Computed values

With ωB97M-V//r²SCAN+rVV10, we obtain for atomic N adsorbed on a free monolayer of h-BN (coverage of 0.74 nm⁻²) (remark: not checked against measurements) an Ead (negative values indicate attraction to the surface) of -0.08 eV and an adsorption energy per half N2 molecule consumed, free N2 as reference of 4.92 eV.
With CCSD(T)//PBE0-D3(BJ), we obtain for the gas-phase reaction Al(CH3CH(CH2)CH3)2I → Al(CH3CH(CH2)CH3)(CH3)I + CH3CHCH2 (remark: not checked against measurements) a ΔH_298K of reaction of 79.9 kJ mol⁻¹.
Calculations on N on O's site in amorphous In-Zn oxide (In:Zn = 2:1) (mean over sites) with r2SCAN (remark: a learned potential made the glass; not checked against measurements, and a related check on crystals missed; a single hole may be bound too weakly) yield a (0/1+) level's depth below the conduction band minimum of 0.08 eV, a (1−/0) level's depth below the conduction band minimum of 0.07 eV, a (0/1+) level relative to the valence band maximum of 0.77 eV and a (1−/0) level relative to the valence band maximum of 0.78 eV.
With r²SCAN+rVV10, we obtain for tricarbonyl(2,3-dimethylbutadiene)ruthenium adsorbed on bare α-MoO3(010) (molecularly adsorbed at 0.77 per nm²) (remark: the gap nearly closes, so it's sensitive to the cell and method) a min. nonbonded d(Ru···O), Ru in adsorbate, O in surface of 3.43 angstrom and a largest Δr(Ru–C) upon adsorption of 0.014 angstrom.
With HSE06, we obtain for hexagonal Au3Sr7 (space group #186) (relaxed using the r2SCAN functional) a Sharvin conductance per unit area through the (0001) plane of 0.213 ×10¹⁵ S/m², a Sharvin conductance per unit area through the (10-10) plane of 0.192 ×10¹⁵ S/m², a Sharvin conductance per unit area through the (11-20) plane of 0.193 ×10¹⁵ S/m² and a Sharvin conductance per unit area through the (10-11) plane of 0.205 ×10¹⁵ S/m².
With r2SCAN, we obtain for Rh-substituting W at the [001] symmetric tilt Σ5 (310) grain boundary in CsCl-type RhAl (one impurity atom per 0.84 nm²) (remark: not checked against measurements) an energy of the solute at its most stable segregation site minus that on a substitutional site in bulk RhAl of -0.88 eV.
With r²SCAN+rVV10, we obtain for an unsupported 8-cation-layer (110) slab cleaved from ferroelectric o-ZrO2 (Pca21) ([001] polar axis, added O coverage of 1 per 37 Å² on each face, bound as peroxide) (remark: not checked against measurements) an out-of-plane distance between metal-ion layers 1 and 2, numbered from each free surface and averaged over the two of 1.359 angstrom, an out-of-plane distance between metal-ion layers 2 and 3, numbered from each free surface and averaged over the two of 2.139 angstrom, an out-of-plane distance between metal-ion layers 3 and 4, numbered from each free surface and averaged over the two of 1.586 angstrom and an out-of-plane distance between metal-ion layers 4 and 5, numbered from each free surface and averaged over the two of 2.057 angstrom.
Calculations on the Cs–Hg pair (neutral atoms, isolated) (pair energy minus the sum of the isolated-atom energies, lowest state found) with scalar-relativistic LDA (remark: not checked against measurements) yield an interaction energy ΔE_int at 0.9 Å of 579.0 eV, an interaction energy ΔE_int at 1 Å of 366.3 eV, an interaction energy ΔE_int at 1.1 Å of 234.7 eV, an interaction energy ΔE_int at 1.2 Å of 153.0 eV, an interaction energy ΔE_int at 1.3 Å of 101.6 eV and an interaction energy ΔE_int at 1.4 Å of 68.51 eV.
Calculations on the etch step F2(g) → F (on a further Ge) + F (on its neighbour Ge and a further Ge), with the surface's Ge-Ge parted (the first reaction of F2 near the Si-Ge back bond of (*Ge)(*Si)SiF2; once the site has reacted with 1 F2) on Si0.5Ge0.5(100)-(2×1) surface, each dimer atom capped by one F (starting bonds around one Si of the site, in Å: r(Si–F) = 1.59 and 1.59, r(Si–Si) = 2.34, r(Si–Ge) = 2.38, lateral cell area 1.22 nm²) with rev-vdW-DF2//r²SCAN+rVV10 (remark: not checked against measurements; one random arrangement of the alloy) yield an adsorption energy E_ads prior to reaction, with negative values for exothermic adsorption of -0.14 eV and a reaction energy with the separated reactants as the zero of energy of -4.53 eV.
Calculations on H2* → 2 H* on CH2CHCHCH2-precovered Ru(0001) (2.0 CH2CHCHCH2/nm²) (slab cell with a surface area of 1.02 nm²) with RPBE//rev-vdW-DF2 yield a reverse Ea relative to isolated adsorbed products of 0.68 eV, an ETS − E(gas-phase reactant) of -0.17 eV and a transition-state destabilisation relative to the clean surface, both energies referenced to the gas (positive = less stable) of 0.08 eV.
With rev-vdW-DF2, we obtain for the reaction Ni(CH2CHCH2)(Cp)* → Ni(CH2CHCH2)* + (Cp)* on Al/Ni-terminated NiAl(110) precovered with 12.8 Al per nm² (0.94 nm² cell) (remark: this method missed its lab check on clean surfaces' barriers; DFT didn't follow the whole path) an activation barrier relative to the adsorbed reactant of 0.52 eV and an ETS − E(gas-phase reactant) of -0.25 eV.
Calculations on an inhibitor layer of CF3COOH (bound by CF3COOH → C2OF3* + O* + ½ H2) on bare Mo(110) (1.54 nm² cell, 0.7 molecules per nm²) with r²SCAN+rVV10 (remark: the first product reacted further) yield an electron work function of 4.98 eV.
Calculations on an O atom (bonded to 1 In, 1 Ga and 1 Zn; 2.06 Å from the defect) at an O vacancy holding two H (charge +2; as one H on metal and a hydroxyl; the missing O was bonded to 2 In and 1 Ga; nearest metals Ga at 1.7 Å, In at 2.0 Å, In at 2.3 Å, In at 3.6 Å and Zn at 4.6 Å) in amorphous InGaZnO4 of low density (4.75 g/cm³) with r2SCAN (remark: not checked against measurements; a learned potential made the glass; without the cell's charged background, about 0.2 eV higher per unit of positive charge; with the core hole its sign may differ) yield an initial-state chemical shift of the O 1s binding energy from its mean in the defect-free film of -0.02 eV and an O 1s BE shift (initial state only, same atom, defective minus pristine) of 0.58 eV.
With PBEsol ΔSCF on r²SCAN+rVV10 geometries, we obtain for an F atom (in F4Mo; bonded to Mo, and to Si of the surface) of reacted MoF6 (split into F4Mo (on Co and Si) and 2 × F (on Si)) on clean CoSi2(111) surface with Si–Co–Si trilayer termination (surface coverage 0.91 nm⁻²) (remark: its lab check passed, but had no case like this; other products may be lower) a F 1s binding energy (referenced to the Fermi level, calibrated to one measured line) of 685.63 eV.
Calculations on interstitial F diffusion in tetragonal niobium trialuminide (NbAl3) (space group #139) ([001] direction, where diffusivity is lowest) with r²SCAN+rVV10 + harmonic transition-state theory on rescaled r²SCAN geometries and vibrations (remark: not checked against measurements; a lower path may have been missed; the barrier differs much at the rougher settings that chose the path) yield a log10 diffusivity (m²/s, T = 100 °C) of -22.6, a log10 diffusivity (m²/s, T = 400 °C) of -15.3, a log10 diffusivity (m²/s, T = 800 °C) of -12.0, an activation energy for diffusion from the Arrhenius slope at 400 °C of 1.20 eV and a base-10 logarithm of the Arrhenius prefactor for diffusion in m²/s at 400 °C of -6.4.
Calculations on H loss from SiH4* to form SiH3* and H* on the Si-terminated (111) facet of C54-type TiSi2 already bearing 17.6 Ti adatoms per nm² (slab cell with a surface area of 1.36 nm²) with harmonic transition-state theory on RPBE//rev-vdW-DF2 (remark: the program warned about an electronic state; an adsorbed state may be short-lived; the saddle is mainly another motion than the bond's breaking) yield a log10 kb (s⁻¹ per site, unit coverages) at 300 °C of -6.5.
Calculations on the gas-phase dissociative ionization e⁻ + GaMe(NMe2)2 → GaMe(NMe2)⁺ + NMe2 + 2 e⁻ with B2GP-PLYP-D3(BJ)//ωB97X-D3(BJ) (remark: not checked against measurements) yield a thermochemical threshold at 0 K of 9.29 eV.
With HSE06-D3//r²SCAN+rVV10, we obtain for Mo(CO)6 adsorbed on bare Si(100), with buckled dimers (p(2×2)) (coverage 0.85 per nm², intact) (remark: the same calculation in r2SCAN+rVV10 missed its lab check; at best metastable, as a reacted form is lower in r2SCAN+rVV10) an Ead (negative values indicate attraction to the surface) of -0.69 eV.
Calculations on the Al(111) surface carrying 4.8 adsorbed iodine atoms per nm², with no termination before adsorption (0.83 nm² slab cell) with r²SCAN+rVV10 (remark: this method missed its lab check on level shifts) yield a WF of 4.99 eV and a work function change upon surface modification of 0.80 eV.
Calculations on polar orthorhombic (Pca2_1) Hf0.5Zr0.5O2, La on 12.5% of cation sites, Ti on 6.25% of cation sites, compensating O vacancies on 3.12% of O sites (no applied stress, one quasirandom Hf13Zr13La4Ti2O62 supercell, lowest-energy route found for polarity inversion of 32 f.u., path unconstrained) with PBEsol (remark: not checked against measurements) yield a switching barrier Eb of 36.1 meV per formula unit.
Calculations on the etch step *TiF + HF(g) → *TiF-F + H (on 1 OH) (HF splitting its H-F bond; once the site has reacted with 1 HF) on clean (001) surface of anatase TiO2 (1.28 nm² slab cell) with transition-state theory on HSE06-D3(BJ)//r²SCAN+rVV10 (remark: not checked against measurements; a barrierless path may exist; a lower path may exist) yield a log10 of the rate per empty site in s⁻¹ for gas-phase reactant at 1 Torr crossing the barrier at 25 °C of -3.2, a log10 of the rate per empty site in s⁻¹ for gas-phase reactant at 1 Torr crossing the barrier at 250 °C of -0.5, a log10 of the rate per empty site in s⁻¹ for gas-phase reactant at 1 Torr crossing the barrier at 600 °C of 1.1, a base-10 logarithm of the forward rate constant in s⁻¹ at 25 °C, with the adsorbed state as the initial state of -2.9, a base-10 logarithm of the forward rate constant in s⁻¹ at 250 °C, with the adsorbed state as the initial state of 4.1 and a base-10 logarithm of the forward rate constant in s⁻¹ at 600 °C, with the adsorbed state as the initial state of 7.9.
With PBEsol, we obtain for polar orthorhombic (Pca21) ZrO2 with uncompensated vacancies on 3.12% of the O sites ((111) film at 0% biaxial strain, Zr32O62 cell, single domain, axis 1 the long one and 3 along the polarization as counted from fluorite) (remark: not checked against measurements) an elastic stiffness C11 of 362 GPa, an elastic stiffness C22 of 358 GPa, an elastic stiffness C33 of 324 GPa, an elastic stiffness C23 of 117 GPa, an elastic stiffness C13 of 111 GPa and an elastic stiffness C12 of 149 GPa.
Calculations on a vacancy on the In sublattice of wurtzite indium mononitride (space group #186) (direction-averaged, q = -3, n_def = 1e20 cm⁻³, carrier-phonon scattering not included) with PBEsol (partly with r²SCAN force constants) + T-matrix and Boltzmann transport (remark: the same calculation in r2SCAN missed its lab check on dopants that give free carriers; the defect's scattering is probably a little low; the host's gap nearly or wholly closes in this functional; a lower structure may have been missed; this charge state may not be the stable one) yield a κ_lat(200 K) of 41.3 W/(m·K), a κ_lat(400 K) of 26.3 W/(m·K) and a κ_lat(600 K) of 20.1 W/(m·K).
With scalar-relativistic Hartree-Fock, we obtain for the Na–Re pair (neutral atoms, isolated) (pair energy minus the sum of the isolated-atom energies, lowest state found) (remark: not checked against measurements) an interaction energy ΔE_int at 0.25 Å of 7868.8 eV, an interaction energy ΔE_int at 0.3 Å of 5013.1 eV, an interaction energy ΔE_int at 0.35 Å of 3339.3 eV, an interaction energy ΔE_int at 0.4 Å of 2319.8 eV, an interaction energy ΔE_int at 0.45 Å of 1660.5 eV and an interaction energy ΔE_int at 0.5 Å of 1207.9 eV.